{"compound": "lead metastannate (11-20) surface", "space_group": "R-3", "system": "5.5 Å film", "method": "DFT-LDA", "remark": "doubtful: it includes the strain energy of another functional's geometry", "surface formation energy [J m⁻²]": 0.80}
{"compound": "AgBa2LiP2 (11-20) surface", "space_group": "P-6m2", "system": "4.4 Å film", "method": "r2SCAN meta-GGA", "surface formation energy [J m⁻²]": 0.63}
{"compound": "GeS2Sc3 (001) surface", "space_group": "Immm", "system": "11.2 Å film", "method": "DFT (PBEsol)", "surface formation energy [J m⁻²]": 1.22}
{"compound": "NTaW (100) surface", "space_group": "P4/nmm", "system": "6.1 Å film", "method": "rev-vdW-DF2", "remark": "doubtful: it includes the strain energy of another functional's geometry", "surface formation energy [J m⁻²]": 3.72}
{"compound": "Cu2ZnZr (110) surface", "space_group": "Fm-3m", "system": "10.8 Å film", "method": "r2SCAN meta-GGA", "surface formation energy [J m⁻²]": 1.83}
{"compound": "Bi2GeZr6 (10-10) surface", "space_group": "P-62m", "system": "6.6 Å film", "method": "DFT-LDA", "remark": "doubtful: it includes the strain energy of another functional's geometry", "surface formation energy [J m⁻²]": 1.48}
{"compound": "palladium (311) surface", "space_group": "Fm-3m", "system": "3.5 Å film", "method": "DFT (PBEsol)", "surface formation energy [J m⁻²]": 1.94, "lab value": "Pd (fcc, Fm-3m): mean surface energy 2.1 J/m²"}
{"compound": "B4HfTi (100) surface", "space_group": "I-4m2", "system": "4.8 Å film", "method": "DFT-LDA", "remark": "doubtful: it includes the strain energy of another functional's geometry", "surface formation energy [J m⁻²]": 4.17}
{"compound": "Y4CuIn", "space_group": "P21/m", "system": "(010) surface, 13.9 Å film", "method": "SCAN+rVV10", "remark": "doubtful: it includes the strain energy of another functional's geometry", "surface formation energy [J m⁻²]": 1.29}
{"compound": "Zn3Zr2 (100) surface", "space_group": "Fdd2", "system": "6.9 Å film", "method": "PET-OMat-S (machine-learned potential)", "surface formation energy [J m⁻²]": 1.48}
{"compound": "IrPd5", "space_group": "P-6m2", "system": "(11-20) surface, 6.8 Å film", "method": "vdW-DF3-opt2", "remark": "doubtful: it includes the strain energy of another functional's geometry", "surface formation energy [J m⁻²]": 2.11}
{"compound": "WSi2C3", "space_group": "Imm2", "system": "(010) surface, 14.3 Å film", "method": "r2SCAN+SOC", "remark": "doubtful: it includes the strain energy of another functional's geometry", "surface formation energy [J m⁻²]": 1.44}